With r²SCAN+rVV10 with HSE06 band edges, we obtain for I4/mmm Bi2O2Te(103) on P-4m2 AlInAs2(100) [zincblende (110)] a valence offset (film less substrate) of 0.323 eV and a conduction offset (film less substrate) of -0.874 eV. Calculations on P42/nmc HfO2(101) on R-3m Sb2Te3(0001) with r²SCAN+rVV10 with HSE06 band edges yield a valence offset (film less substrate) of -3.20 eV and a conduction offset (film less substrate) of 2.89 eV. Calculations on As$_{2}$Te$_{3}$ (001) [C2/m] on Ba$_{4}$Sb$_{2}$O (101) [I4/mmm] with r²SCAN+rVV10 with HSE06 band edges yield a valence offset (film less substrate) of -0.200 eV and a conduction offset (film less substrate) of -0.490 eV. With r²SCAN+rVV10 with HSE06 band edges, we obtain for Cu$_{2}$ZnSiS$_{4}$ (010) [Pmn2$_{1}$] on CaIn$_{2}$P$_{2}$ (0001) [P6$_{3}$/mmc] a valence offset (film less substrate) of -1.30 eV and a conduction offset (film less substrate) of 0.254 eV. Calculations on C2/c Ba2ZnO3(001) on P21/c La2Si2O7(001) with r²SCAN+rVV10 with HSE06 band edges yield a valence offset (film less substrate) of 2.16 eV and a conduction offset (film less substrate) of -0.316 eV. Calculations on MgGeAs$_{2}$ (110) [I$\bar{4}$2d] on Li$_{2}$S (110) [Fm$\bar{3}$m], fit 2 with r²SCAN+rVV10 with HSE06 band edges yield a valence offset (film less substrate) of 2.04 eV and a conduction offset (film less substrate) of -0.770 eV. Calculations on GaO$_{2}$H (100) [Pnma] on InS (010) [Pnnm] with r²SCAN+rVV10 with HSE06 band edges yield a valence offset (film less substrate) of -3.00 eV and a conduction offset (film less substrate) of 0.637 eV. Calculations on PbF$_{2}$ (111) [Fm$\bar{3}$m] on SrF$_{2}$ (111) [Fm$\bar{3}$m] with r²SCAN+rVV10 with HSE06 band edges yield a valence offset (film less substrate) of 2.35 eV and a conduction offset (film less substrate) of -1.29 eV. With r²SCAN+rVV10 with HSE06 band edges, we obtain for BiAlO$_{3}$ (11$\bar{2}$0) [R3c] on Si (110) [Fd$\bar{3}$m] a valence offset (film less substrate) of -2.79 eV and a conduction offset (film less substrate) of -0.225 eV. With r²SCAN+rVV10 with HSE06 band edges, we obtain for MoSe$_{2}$ (0001) [P6$_{3}$/mmc] on Bi$_{2}$Te$_{2}$Se (0001) [R$\bar{3}$m] a valence offset (film less substrate) of 0.0992 eV and a conduction offset (film less substrate) of 1.20 eV. With r²SCAN+rVV10 with HSE06 band edges, we obtain for HfS$_{2}$ (0001) [P$\bar{3}$m1] on Al$_{2}$O$_{3}$ (0001) [R$\bar{3}$c] a valence offset (film less substrate) of 0.520 eV and a conduction offset (film less substrate) of -5.83 eV. Calculations on Ba$_{4}$Ta$_{2}$O$_{9}$ (10$\bar{1}$0) [P6$_{3}$/m] on BaSnO$_{3}$ (110) [Pm$\bar{3}$m] with r²SCAN+rVV10 with HSE06 band edges yield a valence offset (film less substrate) of 2.11 eV and a conduction offset (film less substrate) of 5.13 eV.